Computed values

Within r2SCAN meta-GGA, the (101) surface of Mg2HgCdS4 (I-42m) is found to have a surface energy per unit area of 0.66 J/m^2.

Within r2SCAN+rVV10, the (10-1) surface of NiOsSb6 (C2/m) (no spin) is found to have a surface energy per unit area of 1.03 J/m^2.

The (114) surface of Mn2Fe5Al (I4/mmm) was studied in r2SCAN meta-GGA, where its surface energy per unit area equals 2.15 J/m^2.

Within r2SCAN meta-GGA, the (121) surface of Sc4GaTe3 (P2/c) is found to have a surface energy per unit area of 0.56 J/m^2.

A (321)-oriented surface of Hf<sub>4</sub>NiIr (I422) was studied in r2SCAN meta-GGA, where its surface energy per unit area equals 2.09 J/m^2.

Within r2SCAN meta-GGA, a (130)-oriented surface of ScAlGe (Cmcm) is found to have a surface energy per unit area of 0.95 J/m^2.

Within DFT-LDA, a (100)-oriented surface of Ti<sub>5</sub>VRh<sub>6</sub> (Immm) is found to have a surface energy per unit area of 2.66 J/m^2.

Within r2SCAN meta-GGA, a (001)-oriented surface of KCdAs (P4/nmm) is found to have a surface energy per unit area of 0.16 J/m^2.

Within r2SCAN meta-GGA, the (311) surface of Ga3AlP4 (P-43m) is found to have a surface energy per unit area of 1.19 J/m^2.

Within r2SCAN meta-GGA, the (210) surface of ZrNiGe (Pnma) (no spin) is found to have a surface energy per unit area of 1.83 J/m^2.

Within r2SCAN meta-GGA, a (013)-oriented surface of NiIr<sub>2</sub> (Immm) (spin-paired calculation) is found to have a surface energy per unit area of 2.49 J/m^2.

A (011)-oriented surface of AlGeP (Imm2) was studied in r2SCAN+rVV10 (remark: may be polar), where its surface energy per unit area equals 1.26 J/m^2.

A (110)-oriented surface of W<sub>2</sub>Mo (Fmmm) was studied in r2SCAN meta-GGA, where its surface energy per unit area equals 3.57 J/m^2.

A (103)-oriented surface of AgCuCdSnSe<sub>4</sub> (I-4) was studied in r2SCAN+rVV10, where its surface energy per unit area equals 0.51 J/m^2.

A (221)-oriented surface of Co<sub>2</sub>InSn (Fm-3m) was studied in r2SCAN meta-GGA, where its surface energy per unit area equals 1.03 J/m^2.

A (110)-oriented surface of PtICl (P-1) was studied in r2SCAN meta-GGA, where its surface energy per unit area equals 0.04 J/m^2.

A (201)-oriented surface of FeCo<sub>2</sub>B (Pnma) was studied in r2SCAN meta-GGA, where its surface energy per unit area equals 2.63 J/m^2.

A (111)-oriented surface of SrLaAl<sub>3</sub>O<sub>7</sub> (Cmm2) was studied in r2SCAN meta-GGA, where its surface energy per unit area equals 1.37 J/m^2.

Within r2SCAN meta-GGA, a (100)-oriented surface of LaPd<sub>2</sub>Ga<sub>2</sub> (P4/nmm) is found to have a surface energy per unit area of 1.16 J/m^2.

Within r2SCAN meta-GGA, a (11-21)-oriented surface of HfNiGa (P-62m) (spin-paired calculation) is found to have a surface energy per unit area of 1.97 J/m^2.

A (110)-oriented surface of YCu<sub>9</sub>Sn<sub>2</sub> (P4/mbm) was studied in r2SCAN meta-GGA, where its surface energy per unit area equals 1.39 J/m^2.

A (130)-oriented surface of Mn<sub>5</sub>Co<sub>6</sub>Al (Cmmm) was studied in r2SCAN meta-GGA, where its surface energy per unit area equals 2.25 J/m^2.

A (210)-oriented surface of CdIn<sub>2</sub>GeN<sub>4</sub> (Pmn2<sub>1</sub>) was studied in r2SCAN meta-GGA, where its surface energy per unit area equals 1.53 J/m^2.

Within r2SCAN meta-GGA, a (111)-oriented surface of DyCoCd (Cmcm) is found to have a surface energy per unit area of 1.20 J/m^2.

The (111) surface of AgSi26C27 (F-43m) was studied in r2SCAN meta-GGA, where its surface energy per unit area equals 3.34 J/m^2.

The (120) surface of AgCuGa2Te2Se2 (C2) was studied in r2SCAN+rVV10, where its surface energy per unit area equals 0.49 J/m^2.

A (0001)-oriented surface of ScNi<sub>2</sub>In<sub>2</sub> (P-3m1) (spin-paired calculation) was studied in r2SCAN meta-GGA, where its surface energy per unit area equals 1.18 J/m^2.

A (201)-oriented surface of BaCaSi (Pnma) was studied in r2SCAN meta-GGA, where its surface energy per unit area equals 0.65 J/m^2.

The (100) surface of KRhCd3 (Imma) was studied in r2SCAN+rVV10, where its surface energy per unit area equals 0.77 J/m^2.

Within r2SCAN meta-GGA, a (210)-oriented surface of Fe<sub>13</sub>Si<sub>3</sub> (Pm-3m) is found to have a surface energy per unit area of 2.32 J/m^2.

A (100)-oriented surface of Zr<sub>4</sub>N (Pm-3m) was studied in r2SCAN meta-GGA, where its surface energy per unit area equals 1.62 J/m^2.

Within r2SCAN meta-GGA, a (101)-oriented surface of Cu<sub>2</sub>CdGeTe<sub>2</sub>S<sub>2</sub> (C2) is found to have a surface energy per unit area of 0.40 J/m^2.